With hybrid DFT (HSE06), we obtain for the As$_{2}$O$_{6}$Pb(11-20) surface [P-31m, No. 162] (5.0 Å film) a computed band gap of 4.89 eV. Calculations on In$_{2}$Te$_{5}$ [I4/m, No. 87] with DFT (PBEsol) yield a computed band gap of 0.78 eV.